PbNi2Br6 in P-31m was studied in HLE16, where its computed band gap equals 0.66 eV.

Within HSE06, BaF2 (barium fluoride) in P63/mmc (pressure: 16 GPa) is found to have a computed band gap of 7.82 eV. In experiments on BaF2 (fluorite, Fm-3m) at ambient pressure, the band gap is 10.59 eV (low temperature).

Within WC, Tl2MnSiS4 in I-42m (in the Tl2MnSiSe4 lattice) is found to have a computed band gap of 0.41 eV.

Within HSE06, Ni3P2 in P4/mbm (pressure: 6 GPa) is found to have a computed band gap of 0.00 eV.